First-principles data

Task: estimate the DFT (LDA) result for the (010) surface of mohite (SnCu2S3) (5.7 Å film) (remark: doubtful).
Answer: work function 5.07 eV

Q: What does hybrid DFT (HSE06) give for Gd2LuScO6 [P21/c]?
A: The largest spin moment on one atom is 6.866 μB.

Q: What does DFT-PBE give for the (11-20) surface of InGaAs2 [P3m1] (10.5 Å film)?
A: The electron affinity is 4.17 eV.

Task: estimate the DFT (r2SCAN) result for ordered SnSe0.625S0.375 [Cm, no. 8] (remark: doubtful: it includes the strain energy of another functional's geometry).
Answer: energy of mixing from SnS and SnSe in the Pnma structure 3.992 meV/atom

Task: estimate the MEAM (force field) result for the (11-20) surface of Si3C [R3m, no. 160] (9.9 Å film).
Answer: surface energy 1.80 J/m²

Task: estimate the DFT (LDA) result for ZnV3Zr2 [R-3m, no. 166].
Answer: density of states within about 0.4 eV of the Fermi level 1.474 states/eV per atom

Task: estimate the DFT-PBE result for the (001) surface of Cd2Au3 [C2/m, no. 12] (14.2 Å film).
Answer: density of states within about 0.2 eV of the Fermi level 0.259 states/eV per atom

Task: estimate the DFT-PBEsol result for a neutral Ba vacancy in cubic BaZrO3 [Pm-3m] (40-atom cell, from the pure elements).
Answer: defect formation energy 8.84 eV